DFT results

formula  space group  case  theory  remark  result  observed
O'3-NaNiO2(1 0 0) surface  C2/m  film thickness 10.0 Å  PBEsol  -  surface formation energy 0.99 J/m^2  -
rock-salt GeTe(1 0 0) surface  -  film thickness 6.0 Å  LDA  -  CBM depth below vacuum 3.67 eV  GeTe (R3m): electron affinity = 4.2 eV (2e+20 carriers per cm³, from Al-Al2O3-GeTe junction, tunnelling)
CsAlMo2O8  P-3m1  neutral Mo vacancy, 36-atom cell  r²SCAN  -  total spin moment per cell 6 Bohr magnetons; maximum local spin moment 1.538 Bohr magnetons  -
In2GaPAs2  P3m1  (11-20) surface, 8.4 Å film  HSE06  -  CBM depth below vacuum 3.78 eV  -
Cd3S2Te  P3m1  at a (0001) biaxial strain of -3%, indices referred to the ordered structure's axes  HSE06  -  computed widest gap in the density of states around E_F 0.606 eV; computed energy gap between occupied and unoccupied states 0.606 eV  -
AgGaSeTe  P3m1  (11-20) surface, 5.8 Å film  PBEsol  -  IP 5.34 eV  -
MnTe  P-3m1  -  LDA  -  density of states N(E) averaged over approximately E_F ± 0.4 eV 0.356 states/eV per atom; maximum local spin moment 4.178 Bohr magnetons  MnTe (NiAs type, P63/mmc): ordered moment = 5 μB (for Mn)
KLuF4(11-20) surface  R-3m  film thickness 7.8 Å  revPBE  doubtful: it includes the strain energy of another functional's geometry  surface formation energy 0.15 J/m^2  -
Mg2Zn2S3Se(11-20) surface  P3m1  film thickness 7.9 Å  PBE0@PBE  -  computed bandgap 4.46 eV  -
Pb2TeS  P4/mmm  (110) surface, 9.4 Å film  HSE03  -  computed bandgap 0.51 eV  -
TiTaSi4(1 1 0) surface  F222  film thickness 6.3 Å  PET-OMat-S (machine-learned potential)  -  surface formation energy 2.32 J/m^2  -
PaSb2  -  thin film exposing the (100) face, around 9 angstroms thick, outermost antimony swapped out for lead  LDA  -  density of states N(E) averaged over approximately E_F ± 0.2 eV 2.086 states/eV per atom; maximum local spin moment 0.000 Bohr magnetons  -